Crystal  System  Functional  Remark  Result
a-InGaZnO (In:Ga:Zn = 4:1:1)  O atom (bonded to 2 In and 2 Zn; 3.85 Å from the defect) at interstitial H (charge -1; as a hydroxyl; nearest metals Ga at 2.3 Å, In at 2.4 Å, In at 2.6 Å, Zn at 2.7 Å and In at 2.7 Å)  HSE06 on r2SCAN geometries  such values missed their lab check; a learned potential made the glass; metals trap two of the electrons, and in HSE06 such forms are almost never as stable as charge +1  quadrupole coupling C_Q of ¹⁷O 1.94 MHz
InGaZnO4 (amorphous, quench rate = 270 K/ps)  O atom (bonded to 2 In, 1 Ga and 1 Zn; to 1 In, 1 Ga and 1 Zn without the defect; 3.67 Å from the defect) at an O vacancy holding one H (charge -1; as H on metal; the missing O was bonded to 1 In and 3 Zn; nearest metals In at 1.6 Å, In at 1.8 Å, Zn at 2.0 Å, Zn at 3.6 Å and In at 3.9 Å)  r²SCAN  such values missed their lab check; a learned potential made the glass; metals trap two of the electrons, and in HSE06 such forms are almost never as stable as charge +1; includes a lasting rearrangement of the glass  quadrupole coupling C_Q of ¹⁷O 4.10 MHz; field-gradient asymmetry η 0.24
a-InGaZnO (In:Ga:Zn = 2:1:1)  O atom (of a hydroxyl; neighbours Zn at 2.11 Å (which has 4 O), In at 2.22 Å (4 O), In at 2.26 Å (7 O); H at 0.967 Å; 0.97 Å from the defect) at interstitial H (charge -1; as a hydroxyl; nearest metals Ga at 2.4 Å, In at 2.5 Å, In at 2.6 Å, Zn at 2.7 Å and In at 3.0 Å)  r²SCAN  such values missed their lab check; a learned potential made the glass; it may ionize in a larger cell; metals trap two of the electrons, and in HSE06 such forms are almost never as stable as charge +1  quadrupole coupling C_Q of ¹⁷O -5.60 MHz; field-gradient asymmetry η 0.62
amorphous ternary oxide containing gallium and zinc in a mole ratio of 2 to 1  O atom (bonded to 3 Ga at 1.86 to 1.92 Å), non-defective cell, melt-quench realization 2  HSE06 on r2SCAN geometries  such values missed their lab check; a learned potential made the glass  quadrupole coupling C_Q of ¹⁷O 5.38 MHz
a-InGaZnO (In:Ga:Zn = 3:1:2)  O atom (bonded to 2 In and 2 Zn; 3.27 Å from the defect) at interstitial H (charge -1; as a hydroxyl; nearest metals Zn at 2.2 Å, In at 2.5 Å, In at 2.7 Å, Ga at 3.3 Å and Ga at 3.3 Å)  LAK on r2SCAN geometries  such values missed their lab check; a learned potential made the glass; the structure isn't a minimum in HSE06; it may ionize in a larger cell; metals trap two of the electrons, and in HSE06 such forms are almost never as stable as charge +1; includes a lasting rearrangement of the glass  quadrupole coupling C_Q of ¹⁷O -3.03 MHz
amorphous ternary oxide containing gallium and zinc in a mole ratio of 1 to 1  O atom (bonded to 1 Ga and 2 Zn; 2.89 Å from the defect) at interstitial H (charge -1; as H on metal; nearest metals Ga at 1.6 Å, Zn at 2.4 Å, Ga at 3.0 Å, Ga at 3.2 Å and Zn at 3.3 Å)  LAK on r2SCAN geometries  such values missed their lab check; a learned potential made the glass; usually not the lowest form at this charge  quadrupole coupling C_Q of ¹⁷O 2.33 MHz
amorphous In-Zn oxide (In:Zn = 1:1)  O atom (bonded to 3 In and 1 Zn; 3.32 Å from the defect) at an O vacancy (charge +2; the missing O was bonded to 3 In and 2 Zn; nearest metals In at 2.0 Å, In at 2.4 Å, Zn at 2.5 Å, Zn at 2.7 Å and In at 2.7 Å)  r²SCAN  such values missed their lab check; a learned potential made the glass; the sign means little, as η is near 1  quadrupole coupling C_Q of ¹⁷O -3.60 MHz; field-gradient asymmetry η 0.95
amorphous ternary oxide containing indium and gallium in a mole ratio of 1 to 2  O atom (bonded to 2 In and 2 Ga; 2.89 Å from the defect) at an O vacancy (charge 0; the missing O was bonded to 2 In and 2 Ga; nearest metals Ga at 1.5 Å, In at 1.9 Å, In at 2.3 Å, Ga at 2.5 Å and Ga at 3.4 Å)  r²SCAN  such values missed their lab check; a learned potential made the glass  quadrupole coupling C_Q of ¹⁷O 2.94 MHz; field-gradient asymmetry η 0.11
amorphous ternary oxide containing indium and gallium in a mole ratio of 1 to 1  O atom (bonded to 2 In and 1 Ga at 1.86 to 2.14 Å), non-defective cell, melt-quench realization 1  r2SCAN with semicore states  such values missed their lab check; a learned potential made the glass  quadrupole coupling C_Q of ¹⁷O 4.80 MHz
a-InGaZnO (In:Ga:Zn = 3:1:1)  O atom (bonded to 2 In and 1 Ga at 1.88 to 2.22 Å), non-defective cell, melt-quench realization 4  LAK on r2SCAN geometries  such values missed their lab check; a learned potential made the glass  quadrupole coupling C_Q of ¹⁷O 2.88 MHz
a-InGaZnO (In:Ga:Zn = 1:3:2)  O atom (bonded to 1 Ga and 3 Zn; to 1 Ga and 2 Zn without the defect; 2.68 Å from the defect) at an O vacancy (charge +2; the missing O was bonded to 3 Ga; nearest metals Ga at 1.7 Å, Ga at 1.9 Å, Zn at 3.1 Å, Zn at 3.3 Å and Ga at 3.4 Å)  r²SCAN  such values missed their lab check; a learned potential made the glass; includes a lasting rearrangement of the glass  quadrupole coupling C_Q of ¹⁷O 3.64 MHz; field-gradient asymmetry η 0.75
a-InGaZnO (In:Ga:Zn = 1:2:1)  O atom (bonded to 2 Ga and 1 Zn; 3.49 Å from the defect) at interstitial H (charge -1; as a hydroxyl; nearest metals Ga at 2.5 Å, Ga at 2.6 Å, Ga at 2.6 Å, In at 2.7 Å and Ga at 3.4 Å)  HSE06 on r2SCAN geometries  such values missed their lab check; a learned potential made the glass; metals trap two of the electrons, and in HSE06 such forms are almost never as stable as charge +1; includes a lasting rearrangement of the glass  quadrupole coupling C_Q of ¹⁷O 5.27 MHz
amorphous In-Ga-Zn oxide (In:Ga:Zn = 5:1:6)  O atom (bonded to 2 In, 1 Ga and 1 Zn at 2.08 to 2.14 Å), defect-free, quenched sample 4  r²SCAN  such values missed their lab check; a learned potential made the glass  quadrupole coupling C_Q of ¹⁷O -2.61 MHz; field-gradient asymmetry η 0.46
amorphous ternary oxide containing indium and gallium in a mole ratio of 1 to 5  O atom (bonded to 1 In and 2 Ga; 3.48 Å from the defect) at an O vacancy holding two H (charge 0; as two H on metals; the missing O was bonded to 3 Ga; nearest metals Ga at 2.0 Å, Ga at 2.0 Å, Ga at 2.5 Å, Ga at 3.2 Å and Ga at 3.6 Å)  r²SCAN  such values missed their lab check; a learned potential made the glass  quadrupole coupling C_Q of ¹⁷O 6.10 MHz; field-gradient asymmetry η 0.10
a-InGaZnO (In:Ga:Zn = 4:2:3)  O atom (bonded to 2 In and 2 Zn; 3.01 Å from the defect) at an O vacancy (charge +2; the missing O was bonded to 2 In, 1 Ga and 1 Zn; nearest metals Zn at 1.8 Å, Ga at 2.5 Å, In at 2.6 Å, In at 2.7 Å and Zn at 3.5 Å)  HSE06 on r2SCAN geometries  such values missed their lab check; a learned potential made the glass; the structure isn't a minimum in HSE06  quadrupole coupling C_Q of ¹⁷O 2.35 MHz
a-InGaZnO (In:Ga:Zn = 5:1:3)  O atom (bonded to 3 In at 2.03 to 2.11 Å), non-defective cell, melt-quench realization 4  r²SCAN  such values missed their lab check; a learned potential made the glass  quadrupole coupling C_Q of ¹⁷O 5.86 MHz; field-gradient asymmetry η 0.68